{"compound": "orthorhombic CaO2 (calcium peroxide)", "space_group": "Immm", "method": "DFT-LDA", "V/N [Å^3/atom]": 12.0}